r2SCAN+rVV10 run on Mg3In2S6 (space group R3), at 600 K finished: median free path (heat carriers) = 29 nm, median speed (heat carriers) = 2.2 km/s, median lifetime (heat carriers) = 15 ps
DFT (r2SCAN) run on RuSr3O6 (space group R-3), at 300 K finished: median free path (heat carriers) = 58 nm, median speed (heat carriers) = 2.7 km/s, median lifetime (heat carriers) = 20 ps
DFT (r2SCAN) run on V3CuO8 (space group P-1), at 300 K finished: median free path (heat carriers) = 33 nm, median speed (heat carriers) = 3.2 km/s, median lifetime (heat carriers) = 9.3 ps
DFT (r2SCAN) run on PdK2F6 (space group P-3m1), at 300 K finished: median free path (heat carriers) = 5.7 nm, median speed (heat carriers) = 2.0 km/s, median lifetime (heat carriers) = 2.6 ps
r2SCAN+rVV10 run on Sr4TeS3 (space group R-3m), at 600 K finished: median free path (heat carriers) = 13 nm, median speed (heat carriers) = 2.2 km/s, median lifetime (heat carriers) = 5.8 ps
DFT (r2SCAN) run on SnMnAgS4 (space group Imma), at 600 K finished: median free path (heat carriers) = 19 nm, median speed (heat carriers) = 2.1 km/s, median lifetime (heat carriers) = 7.2 ps
r2SCAN+rVV10 run on InBaP (space group Pnma), at 300 K finished: median free path (heat carriers) = 55 nm, median speed (heat carriers) = 2.1 km/s, median lifetime (heat carriers) = 24 ps
r2SCAN+U run on NiTeO4 (space group P2_1/c), at 300 K finished: median free path (heat carriers) = 57 nm, median speed (heat carriers) = 3.7 km/s, median lifetime (heat carriers) = 15 ps
DFT (r2SCAN) run on GaHo3O6 (space group Cmc2_1), at 300 K finished: median free path (heat carriers) = 70 nm, median speed (heat carriers) = 2.7 km/s, median lifetime (heat carriers) = 21 ps
r2SCAN+U run on MnAgF6 (space group P-1), at 300 K finished: median free path (heat carriers) = 10 nm, median speed (heat carriers) = 2.4 km/s, median lifetime (heat carriers) = 4.0 ps
DFT (r2SCAN) run on Sc3LaS6 (space group P2_1/m), at 600 K finished: median free path (heat carriers) = 9.7 nm, median speed (heat carriers) = 2.8 km/s, median lifetime (heat carriers) = 3.5 ps
r2SCAN+rVV10 run on CrMoSe4 (space group P-6m2), at 300 K finished: median free path (heat carriers) = 100 nm, median speed (heat carriers) = 2.7 km/s, median lifetime (heat carriers) = 27 ps
DFT (r2SCAN) run on NbCsO3 (space group P2_1/c), at 600 K finished: median free path (heat carriers) = 1.2 nm, median speed (heat carriers) = 1.4 km/s, median lifetime (heat carriers) = 1.6 ps
DFT (r2SCAN) run on B-Ta2O5 (space group C2/c), at 600 K finished: median free path (heat carriers) = 16 nm, median speed (heat carriers) = 2.6 km/s, median lifetime (heat carriers) = 6.0 ps
r2SCAN+U run on MoGaMnO6 (space group P4_2nm), at 300 K finished: median free path (heat carriers) = 65 nm, median speed (heat carriers) = 4.2 km/s, median lifetime (heat carriers) = 13 ps
DFT (r2SCAN) run on SrP2 (space group P2_1/c), at 300 K finished: median free path (heat carriers) = 26 nm, median speed (heat carriers) = 2.5 km/s, median lifetime (heat carriers) = 10 ps
r2SCAN+U run on Zn2FeAl3O8 (space group R-3m), at 600 K finished: median free path (heat carriers) = 46 nm, median speed (heat carriers) = 4.3 km/s, median lifetime (heat carriers) = 9.1 ps
r2SCAN+U run on MoCrO3 (space group R-3), at 300 K finished: median free path (heat carriers) = 150 nm, median speed (heat carriers) = 3.8 km/s, median lifetime (heat carriers) = 32 ps
DFT (r2SCAN) run on CuZnRhO4 (space group Imma), at 600 K finished: median free path (heat carriers) = 69 nm, median speed (heat carriers) = 3.3 km/s, median lifetime (heat carriers) = 16 ps
DFT (r2SCAN) run on SnIn4CuS8 (space group R3m), at 300 K finished: median free path (heat carriers) = 50 nm, median speed (heat carriers) = 2.3 km/s, median lifetime (heat carriers) = 19 ps
DFT (r2SCAN) run on NbRhO4 (space group I4_1md), at 600 K finished: median free path (heat carriers) = 20 nm, median speed (heat carriers) = 3.6 km/s, median lifetime (heat carriers) = 4.2 ps
DFT (r2SCAN) run on AlFe2B2 (space group Cmmm), at 300 K finished: median free path (heat carriers) = 65 nm, median speed (heat carriers) = 4.1 km/s, median lifetime (heat carriers) = 15 ps
r2SCAN+rVV10 run on AlGaS3 (space group Cmc2_1), at 300 K finished: median free path (heat carriers) = 64 nm, median speed (heat carriers) = 3.1 km/s, median lifetime (heat carriers) = 15 ps
r2SCAN+U run on Sr3AcMn2O8 (space group Amm2), at 600 K finished: median free path (heat carriers) = 12 nm, median speed (heat carriers) = 3.1 km/s, median lifetime (heat carriers) = 4.0 ps